Calculated properties

Within r²SCAN+D3(BJ)-ATM, the (100) surface of ZrNbGa (P4/nmm) (5.7 Å film) is found to have a γ_surf of 2.47 J m⁻².